| Formula | Symmetry | Functional | Atomic volume [Å³ per atom] |
|---|---|---|---|
| Y4Ag3Al | Pmm2 | r2SCAN | 25 |
| K2LiCu2Cl6 | C2/m | r²SCAN+U+rVV10 | 24 |
| Mg3Cu4Zn2 | C2/m | r2SCAN | 15 |
| Sr2MnGaSe5 | Cmc2_1 | r²SCAN+rVV10 | 25 |